Simulation summary

With LAK on r²SCAN geometries, we obtain for Al-doped ZnO (P63mc, 1.39% of Zn sites substituted, 5.9×10²⁰ cm⁻³) (neutral dopants arranged periodically, fixed undoped r2SCAN cell, without spin-orbit interaction) (remark: the same calculation in HSE06 missed its lab check) a calculated doping-induced change in the separation of the host-like conduction and valence band edges of 0.004 eV.
With LAK on r²SCAN geometries, we obtain for InGaZnO$_4$ (R3m) with [Nb_Zn] = 7.7×10²⁰ cm⁻³ (6.25% of all Zn sites) (non-SOC calculation, crystal with distinct Ga and Zn layers, ordered array of charge-neutral dopants, undoped lattice constants from r2SCAN) (remark: the same calculation in HSE06 missed its lab check; dopant states pin the Fermi level, so the carrier count is an estimate) a calculated doping-induced change in the separation of the host-like conduction and valence band edges of 0.086 eV.